{"compound": "Sc2PdCu2", "space_group": "P4/mbm", "system": "(100) surface, 13.7 Å film", "method": "r²SCAN", "N(E) within ~0.2 eV of EF [states/eV per atom]": 0.709}
{"compound": "Ni2Cu4Al(11-20)", "space_group": "R3m", "system": "film 3.8 angstroms in thickness", "method": "r²SCAN", "N(E) within ~0.2 eV of EF [states/eV per atom]": 0.569, "largest local spin magnetic moment μ_spin [Bohr magnetons]": 0.772}
{"compound": "Ti2TaCu6", "space_group": "P6/mmm", "system": "(11-20) surface, 10.9 Å film", "method": "LDA", "N(E) within ~0.2 eV of EF [states/eV per atom]": 0.776}
{"compound": "Au2Cu3Al2(001)", "space_group": "C2/m", "system": "film 18.9 angstroms in thickness", "method": "r2SCAN+SOC", "N(E) within ~0.2 eV of EF [states/eV per atom]": 0.309}